gas-phase dissociative ionization e⁻ + InH2(NHtBu) → InH(NHtBu)⁺ + H + 2 e⁻
functional: B2GP-PLYP-D3(BJ)//ωB97X-D3(BJ)
remark: not checked against measurements
thermochemical threshold E_th(0 K): 9.12 eV